r2SCAN gives LaNi2Ge (space group Cmcm) (+0.8% biaxial strain in the (001) plane) a distance from Ge to its farthest first-shell neighbor of 2.478 angstrom and an out-of-plane strain normal to (001) of -0.868 %.
r2SCAN predicts that Pt5NiGe3 (space group Amm2) has a distance from Ge to its farthest first-shell neighbor of 2.991 angstrom.